Calculated properties

compound, space group, system, functional, remark, result
Al2InNP2, "Imm2, #44", (001) plane strained biaxially by +1.5%, r2SCAN meta-GGA, -, calculated VBM–CBM gap 1.34 eV
BaRhCu2, R-3m, -, r2SCAN meta-GGA, -, phonon-limited basal-plane resistivity at 300 K 11.55 μΩ·cm; e-ph resistivity at 300 K (I ∥ c) 50.22 μΩ·cm; electron-phonon coupling constant λ 0.239; electronic mean free path ℓ at 300 K 11.54 nm
GaAu2Cu9, P-3m1, -, DFT (PBEsol), -, B_0 164 GPa
GaMnO3, "P63/mmc, #194", -, optB86b-vdW, -, "near-Fermi-level density of states (DOS, window half-width ≈ 0.2 eV) 0.259 states/eV per atom; DOS spin polarization near E_F 100 %; largest atomic spin magnetic moment 3.752 μ_B"
TeSeO6, "R-3, #148", "+2.4% uniaxial deformation along [0001], cell otherwise fixed", rev-vdW-DF2, -, calculated minimum vertical band gap 0.611 eV
BiMgCaCl, "R-3m, #166", -, r²SCAN+D4, -, formation enthalpy -1.44 eV per atom
PtW, "Pmma, #51", -, vdW-DF2, -, lowest zone-centre optic mode frequency (negative when imaginary) 73.25 cm^-1
NiAu4In, P4/mmm, -, HSE06 hybrid DFT, doubtful, "near-Fermi-level density of states (DOS, window half-width ≈ 0.2 eV) 0.317 states/eV per atom"
Zn2CdMgO4, "R3m, #160", -, DFT (PBEsol), without LO-TO splitting, ω_max(Γ) 583 cm^-1
PbFe2O4 spinel, -, -, r2SCAN meta-GGA, not the ground state, V/N 13.0 Å^3/atom
Ga4AlAs3Sb2, R3m, -1.2% biaxial strain in the (10-10) plane, r2SCAN meta-GGA, -, lowest zone-centre optic mode frequency (negative when imaginary) 38.26 cm^-1
Zn4AgIrSi2, "P-6m2, #187", -, mBEEF, -, "near-Fermi-level density of states (DOS, window half-width ≈ 0.2 eV) 0.251 states/eV per atom"
cobalt monosilicide, "Pnma, #62", uniaxial strain ∥ [010]: -0.5%, optB86b-vdW, -, "near-Fermi-level density of states (DOS, window half-width ≈ 0.2 eV) 0.594 states/eV per atom"
ZnCd3SeTe3, "R3m, #160", (10-10) plane strained biaxially by -1.5%, SevenNet-0 (machine-learned potential), -, lowest zone-centre optic mode frequency (negative when imaginary) 22.45 cm^-1
NbCoSi, P-62m, -, MACE-MPA-0 (machine-learned potential), -, V/N 13.4 Å^3/atom
SnPb3O6, "R-3, #148", uniaxial strain ∥ [11-20]: +2%, MACE-MPA-0+D3(BJ) (machine-learned potential), doubtful, strain energy E_s -2.190 meV atom⁻¹; longitudinal stress in uniaxial tension (+) or compression (−) 2.479 GPa